First-principles data

compound & symmetry & system & method & result \\
\hline
SnPb2Si3C4Ge2 & P1 & - & r2SCAN meta-GGA & N(E) within ~0.4 eV of E$_{F}$ 0.250 states/eV per atom; formation energy referenced to the Cm phases of Sn$_{3}$Si$_{3}$C$_{4}$Ge$_{2}$ and Pb$_{3}$Si$_{3}$C$_{4}$Ge$_{2}$ -9.326 meV per atom \\
Lu$_{5}$Tl$_{3}$ & P6$_{3}$/mcm & neutral lutetium-site vacancy (V$_\text{Lu}$) (8-fold site), 32-atom cell & BEEF-vdW & N(E) within ~0.4 eV of E$_{F}$ 1.069 states/eV per atom \\
Pd$_{8}$TaIn$_{7}$ & I4mm & close pair & r2SCAN meta-GGA & N(E) within ~0.4 eV of E$_{F}$ 0.411 states/eV per atom \\
Ir$_{3}$Ni & P$\bar{6}$m2 & neutral antisite nickel on the iridium sublattice (Ni$_\text{Ir}$) (next to 9 Ir and 3 Ni), 36-atom cell & HISS & N(E) within ~0.4 eV of E$_{F}$ 0.815 states/eV per atom \\
TiV$_{5}$W$_{2}$ & I4/mmm & hafnium incorporated on the titanium sublattice (Hf$_\text{Ti}$), 1 in 4 & DFT (PBEsol) & N(E) within ~0.4 eV of E$_{F}$ 1.378 states/eV per atom \\
TiTa2V3C3 & P3m1 & - & HSEsol & N(E) within ~0.4 eV of E$_{F}$ 0.367 states/eV per atom \\
Pt$_{3}$Ni$_{5}$GeSi$_{3}$ & Pm & neutral platinum-site vacancy (V$_\text{Pt}$) (10-fold site), 24-atom cell & r2SCAN+SOC & N(E) within ~0.4 eV of E$_{F}$ 0.259 states/eV per atom \\
Bi3S4 & C2/m & - & N12 & N(E) within ~0.4 eV of E$_{F}$ 0.280 states/eV per atom \\